Computed values

When polar orthorhombic (Pca21) Hf0.5Zr0.5O2 with Se on 3.12% of the anion sites (stress-free, one quasi-random Hf16Zr16O62Se2 cell) is calculated with GGA-PBEsol (remark: not checked against measurements), the ⟨ε_∞⟩ is 5.70.
We ran HSE06 on an O vacancy with added 2 F near the interface of monoclinic HfO2(001) on amorphous SiO2 (0.2 Å into the monoclinic HfO2 from interface 1) (remark: one site in one model; a metastable level; includes a wider rearrangement of the stack; this method missed its lab check) and found that its thermodynamic transition level ε(0/-1) referenced to the valence band maximum of monoclinic HfO2 is 5.47 eV and its thermodynamic transition level ε(-1/-2) referenced to the valence band maximum of monoclinic HfO2 is 5.13 eV.
When the etch step *TaCl3 + *Cl → TaCl4(g) (the Ta is an adatom, and takes Cl from the terrace) on Ta(110) with 3.3 Cl/nm² on the terrace (1.23 nm² supercell) is calculated with transition-state theory on rev-vdW-DF2//r2SCAN+rVV10 (remark: not checked against measurements; a structure isn't fully relaxed; its electronic state is in doubt; the products lie above the transition state), the log10 of the barrier-crossing rate constant in s⁻¹ at 25 °C is -1.7, the log10 of the barrier-crossing rate constant in s⁻¹ at 250 °C is 4.7 and the log10 of the barrier-crossing rate constant in s⁻¹ at 600 °C is 8.0.
When an In atom (bonded to 6 O at 2.06 to 2.43 Å) (the higher in coupling of 2 such) in amorphous In-Ga-Zn-O (In:Ga:Zn = 4:1:1) (quenched, defect-free, sample ID 3) is calculated with LAK on r2SCAN geometries (remark: such values missed their lab check, which had only other elements; a learned potential made the glass), the nuclear quadrupole interaction constant C_Q(¹¹⁵In) is 315 MHz.
We ran r2SCAN+rVV10//rev-vdW-DF2 on C–Si bond scission of adsorbed SiC to C* and Si* on Ir(111) (remark: not checked against measurements) and found that its reaction energy with each species adsorbed separately is -0.71 eV.
We ran rev-vdW-DF2//r2SCAN+rVV10 on the reaction MoOF4 → MoF4* + O* on bare (100) face of TiN (surface cell area 1.16 nm²) (remark: r2SCAN+rVV10 missed its lab check on barriers) and found that its E_TS − E_IS, with the adsorbed state as initial state (IS) is 2.02 eV and its E_TS relative to the separated reactants is -2.14 eV.
We ran r²SCAN on interstitial C in Cu (space group Fm-3m) (108-site supercell) (remark: not checked against measurements) and found that its site preference ΔE = E(off-center C in V_Cu) − E(this configuration), with any replaced atom referenced to the bulk is 0.98 eV.
We ran PBE0-D3(BJ)//ωB97X-D3(BJ) on the gas-phase dissociative electron attachment e⁻ + SiH2F(NsBu2) → SiHF(NsBu2) + H⁻ (remark: not checked against measurements) and found that its 0 K thermochemical threshold energy is 3.23 eV.